First-principles data

compound, case, theory, remark, "core-level Al 2p3/2 binding energy (from the vacuum level of the adsorbate-free surface, calibrated to one measured line) [eV]"
amorphous Al2O3 with 7.2 F per nm², "surface Al atom (bonded to F and 4 O, and to Br of the adsorbate; 1.8 Å below the adsorbate-free surface's top heavy atom) beside intact adsorbed HBr, coverage 0.90 per nm²", PBEsol ΔSCF on r2SCAN+rVV10 geometries, "its lab check passed, but had no case like this; one small patch, and a learned potential made the glass; the surface is metastable, as it has a lower form; its calibration, in a metal, may not carry over; a bond of the surface opens", 81.51